Calculated properties

Q: What does r2SCAN meta-GGA give for heavily Ga-doped Si3Ge (P-4m2) with 2.08% substitution on the Si sublattice (7.5×10²⁰ cm⁻³) (ordered alloy, periodic array of neutral dopants, site beside 2 Si and 2 Ge, at the undoped r2SCAN lattice, site symmetry mm2) (remark: not checked against measurements; another form is close in energy, and other methods may prefer it)?
A: The spin-orbit correction to the Fermi level's depth below the valence band maximum of the undoped host with rigid bands at the same hole density is 0.036 eV.

Q: What does r2SCAN meta-GGA give for Bi-doped Si (Fd-3m, 9.2×10²⁰ cm⁻³, 1.85 at.% substitutional Bi) (host at its undoped r2SCAN lattice constants, with an ordered array of neutral impurities) (remark: not checked against measurements)?
A: The spin-orbit correction to the Fermi energy measured from the conduction band minimum of the undoped host with rigid bands at the same electron density is 0.000 eV.

Task: estimate the r2SCAN meta-GGA result for SiGe (F-43m) with 6.25% of the Si atoms replaced by B (1.5×10²¹ cm⁻³) (ordered alloy supercell, periodic charge-neutral doping, pristine r2SCAN lattice constants) (remark: not checked against measurements).
Answer: spin-orbit correction to the Fermi level's depth below the valence band maximum of the undoped host with rigid bands at the same hole density 0.056 eV

Task: estimate the r2SCAN meta-GGA result for SnO2 (P42/mnm) at a substitutional Sb doping level of 5.7×10²⁰/cm³ (2.08% of Sn positions) (host at its undoped r2SCAN lattice constants, with an ordered array of neutral impurities) (remark: not checked against measurements).
Answer: spin-orbit correction to the Fermi energy measured from the conduction band minimum of the undoped host with rigid bands at the same electron density -0.001 eV

Q: What does r2SCAN meta-GGA give for hexagonal SiC (4H, P6₃mc) with 1.0×10²¹ In atoms/cm³ occupying 2.08% of the Si positions (periodic array of neutral dopants, site beside 4 C (hexagonal), at the undoped r2SCAN lattice, site symmetry 3m) (remark: not checked against measurements; another form is close in energy, and other methods may prefer it)?
A: The spin-orbit correction to the Fermi level's depth below the valence band maximum of the undoped host with rigid bands at the same hole density is 0.004 eV.

Q: What does r2SCAN meta-GGA give for SiGe (space group F-43m) doped with 7.3×10²⁰ cm⁻³ P occupying 3.12% of the Si sublattice (ordered alloy supercell, periodic charge-neutral doping, pristine r2SCAN lattice constants) (remark: not checked against measurements)?
A: The spin-orbit correction to the Fermi energy measured from the conduction band minimum of the undoped host with rigid bands at the same electron density is 0.000 eV.

Q: What does r2SCAN meta-GGA give for c-Si (Fd-3m) containing 1.5×10²¹ Sb atoms per cm³ on lattice sites (3.12 at.%) (host at its undoped r2SCAN lattice constants, with an ordered array of neutral impurities) (remark: not checked against measurements)?
A: The spin-orbit correction to the Fermi energy measured from the conduction band minimum of the undoped host with rigid bands at the same electron density is 0.000 eV.

Task: estimate the r2SCAN meta-GGA result for monoclinic β-Ga2O3 (C2/m) with 1.67% of the Ga atoms replaced by Hf (6.3×10²⁰ cm⁻³) (periodic array of neutral dopants, site beside 6 O, at the undoped r2SCAN lattice) (remark: not checked against measurements).
Answer: spin-orbit correction to the Fermi energy measured from the conduction band minimum of the undoped host with rigid bands at the same electron density 0.000 eV